DFT results

1. ScTa5Pt2 in P-4m2: PBE magnetic moment per atom 0.0 μB/atom
2. ZrGeTe in P4/nmm: PBE magnetic moment per atom 0.0 μB/atom
3. ZrNbB4 in Immm: r2SCAN magnetic moment per atom 0.0 μB/atom
4. MnFeO3 in P1: r2SCAN magnetic moment per atom 0.3 μB/atom
5. Cs2BiBS4 in C2/m: r2SCAN magnetic moment per atom 0.0 μB/atom
6. CeHfGeH in P4/nmm: PBE magnetic moment per atom 0.0 μB/atom
7. Ba2Lu2S5 in Amm2: r²SCAN+rVV10 magnetic moment per atom 0.0 μB/atom
8. Rb3Zr2F11 in I4/mmm: r2SCAN magnetic moment per atom 0.0 μB/atom
9. Sr2RhH5 in P4/nmm: r²SCAN+rVV10 magnetic moment per atom 0.0 μB/atom
10. Ga2GeSe in P-4m2: r2SCAN magnetic moment per atom 0.0 μB/atom
11. Lu2ZrS4 in Cmmm: r2SCAN magnetic moment per atom 0.0 μB/atom
12. Cu3CoO6 in R-3: r²SCAN+U magnetic moment per atom 0.2 μB/atom